C6H6N6O3 (P21/m)
functional: r²SCAN+rVV10
mean Bader charge (C): 0.56 e
mean Bader charge (H): 0.08 e
mean Bader charge (O): -0.39 e
mean Bader charge (N): -0.45 e

tetragonal Pt$_{9}$AgGa$_{2}$ (P4/mmm, tetragonal)
functional: r²SCAN
unscreened plasma energy of free electrons: 4.71 eV
least unscreened plasma energy over polarisations: 4.06 eV
plasmonic quality −ε1/ε2 at 633 nm: 0.12
sunlight absorbed by an opaque piece: 34 %
daylight through a 10 nm film: 15 %
width of hyperbolic range: 0.00 eV

tetragonal RbAg$_{2}$PO$_{4}$ (I$\bar{4}$2m, tetragonal)
functional: r²SCAN
electron density of states mass: 0.41 m_e
effective density of conduction states at 300 K: 6.6e+18 per cm³
distance to the next conduction band: 3.90 eV
hole mass: 1.4 m_e
hole density of states mass: 1.3 m_e
effective density of valence states at 300 K: 3.9e+19 per cm³

triclinic C$_{11}$H$_{17}$CdCl$_{2}$N$_{3}$ (P$\bar{1}$, triclinic)
functional: HSE06
calculated band gap: 3.6 eV

hexagonal Sc$_{2}$Mn$_{3}$Ru (P6$_{3}$/mmc, hexagonal)
functional: r²SCAN
interband ε2 (3 eV): 17
interband ε2 (5 eV): 8.2

tetragonal Ba$_{2}$TiSe$_{2}$S$_{2}$ (I4/mmm, tetragonal)
functional: r²SCAN+rVV10
quadrupole coupling size (S): 6.01 MHz
highest NQR line (S): 3.01 MHz

monoclinic Ni$_{5}$IrTe$_{12}$ (C2/m, monoclinic), Mössbauer hyperfine parameters of 193Ir
functional: r²SCAN+rVV10
isomer shift against Ir metal (Ir): -0.58 mm/s

MgNiAs (R-3m)
functional: r²SCAN
electrons per atom (filled shells, Ni 3d): 9.0
band centre from the Fermi level (filled shells, Ni 3d): -2.06 eV
electrons per atom (filled shells, As 4s): 1.7
band centre from the Fermi level (filled shells, As 4s): -11.83 eV
electrons per atom (filled shells, As 4p): 4.5
band centre from the Fermi level (filled shells, As 4p): -3.91 eV

monoclinic C$_{10}$H$_{10}$Cl$_{2}$N$_{2}$S$_{2}$Zn (C2/c, monoclinic)
functional: r²SCAN+rVV10
hole mass (at 20° from [101]): 2.5 m_e
hole mass (at 2° from [10−1]): 3.6 m_e

monoclinic K$_{3}$Fe$_{5}$(PO$_{4}$)$_{6}$ (C2/c, monoclinic)
functional: r²SCAN+U
density: 2.96 g/cm³

C5H3N3O5 (Pna21)
functional: r²SCAN+rVV10
calculated band gap: 2.4 eV

BaSrBr4 (R-3m)
functional: r²SCAN+rVV10
mean Bader basin volume (Ba): 27.2 Å³
mean Bader basin volume (Sr): 20.0 Å³
mean Bader basin volume (Br): 39.3 Å³